DFT results

| Compound | Space group | Case | Theory | Remark | Result |
|---|---|---|---|---|---|
| Pb7SnS6Se2 | P-1 | copper-on-lead substitution (next to 5 S and 1 Se), 1 in 14 | r2SCAN | - | unit cell dimension a 4.244 Å; lattice parameter b 7.373 Å; c 14.48 Å; relative change in volume per atom -1.254 % |
| Sn2Se3Te | Pm | free-standing 2D crystal, 1 layer | rev-vdW-DF2 | doubtful | electron affinity χ 5.7 eV |
| Cu2InBi2Se2O4 | I4/mmm | tin-on-indium substitution, 1 in 4 | rVV10 | - | DOS near EF (about ±0.4 eV) 0.243 states/eV per atom |
| (001)-oriented SrRh2As2 surface | P21/c | 8.4 Å film | PBEsol | - | work function φ 4.0 eV |
| In4Ga4Te7I | Cm | close pair | PBEsol | - | d_min(I–I) 3.937 Å |
| Hf2TiTe6 | - | neutral hafnium vacancy in a sheet, 27-atom cell | rev-vdW-DF2 | doubtful | DOS near EF (about ±0.4 eV) 0.459 states/eV per atom |
| Cd2ZnTe3 | Cc | sulfur-on-tellurium substitution (site 2 of 3), 1 in 18 | BLYP | - | calculated largest energy gap near the Fermi level 0.781 eV; calculated energy of the lowest unoccupied state relative to the highest occupied state 0.781 eV |
| AgZn2AlSe4 | I-42m | - | TM | - | orientationally averaged effective hole mass (harmonic average) 0.358 m_e |
| RhZn | - | (110)-oriented film, about 10 Å thick, with Ag for the outermost Rh | HSE06 | - | work function φ 4.6 eV |
| SrCaU2O8 | P2/m | - | r2SCAN | - | mean atomic volume 13 Å3/atom |
| (10-11)-oriented La4Zn2In surface | R-3m | 8.9 Å film | r2SCAN | - | γ_surf 0.8 J m⁻² |
| (10-11)-oriented Au2Sn3 surface | R-3c | 11.7 Å film | HISS | doubtful: it includes the strain energy of another functional's geometry | γ_surf 0.5 J m⁻² |